First-principles data

formula & space group & functional & high-frequency dielectric constant (HSE06) \\
\hline
HgMgO$_2$ & R$\bar{3}$m & HSE06, on the structure from r²SCAN & 4.52 \\